Calculations on the reaction MoHCp(CO)3* + O* → MoHCp(CO)2* + CO2* on Mo(110) precovered with 11.4 O per nm² (1.75 nm² cell) with rev-vdW-DF2 (remark: the layer has a lower arrangement that the search missed; the barrier may be far too high, as the path may not begin at the reactant's lowest pose; the layer rearranges into a higher form than its reference, and a lower one may exist) yield a transition-state Mo–C bond length for the bond being broken of 2.93 angstrom, a forming C-O bond distance at the TS of 1.24 angstrom, a transition-state imaginary-mode wavenumber with immobile slab atoms, sign dropped of 246 cm^-1, a net charge on the adsorbate at the saddle point (Bader partitioning) of -0.84 e and a zero-point energy correction to the forward activation energy of 0.04 eV.
With rev-vdW-DF2, we obtain for the reaction Mo(cyclo[CCHCHCHCH])(Cp)* → Mo(Cp)* + cyclo[CCHCHCHCH]* on Mo/Si-terminated tetragonal MoSi2(110) (remark: the saddle has no imaginary mode on a rigid slab) a transition-state Mo–C bond length for the bond being broken of 2.90 angstrom, a net charge on the adsorbate at the saddle point (Bader partitioning) of -1.11 e and a zero-point energy correction to the forward activation energy of -0.12 eV.